First-principles data

Calculations on the gas-phase dissociative ionization e⁻ + NMe2Pr → (CH3)2NCH2CH2⁺ (rearranged) + CH3 + 2 e⁻ (parent molecule: N,N-dimethylpropylamine) with r²SCAN-D4//ωB97X-D3(BJ) yield a thermochemical threshold energy at 0 K of 8.19 eV. With LC-ωPBE, we obtain for an N dangling bond (backed by two Si) near the interface of Si$_{3}$N$_{4}$ on the polar faces of Al$_{0.25}$Ga$_{0.75}$N (5.5 Å into the amorphous Si3N4 from interface 1, the metal face, (0001), of Al0.25Ga0.75N against Si3N4, total charge 0, reaction: N• + H2 → N-H + H) (remark: one path at one site in one model; an end point may not be fully relaxed; not checked against measurements) an energy of the initial state relative to the neutral dangling bond alone and H2 in the gas of 1.10 eV and a reaction energy from separated reactants to separated products of -0.46 eV.